Calculated properties

crystal	space group	case	method	result
Ru	P63/mmc	ordered alloy with Os on 1 of 16 Ru sites, neutral Ru15Os cell of symmetry P-6m2, in tension along [0001], other stresses relaxed	r2SCAN	volume change (at 1% tensile strain) 0.5 %; volume change (at 2.5% tensile strain) 1.4 %; volume change (at 5% tensile strain) 3.0 %; volume change (at 7.5% tensile strain) 4.7 %; volume change (at 8.8% tensile strain) 5.5 %; volume change (at 10% tensile strain) 6.4 %
AlN	P6<sub>3</sub>mc	ordered alloy with Sb substituting for 1 of 8 N atoms, wurtzite, charge-neutral Al<sub>8</sub>N<sub>7</sub>Sb supercell, space group P3m1, (10-10)[-12-10] shear, other stress components relaxed	r2SCAN	volume change (at 19.2% shear strain) -0.8 %; volume change (at 20.1% shear strain) -0.7 %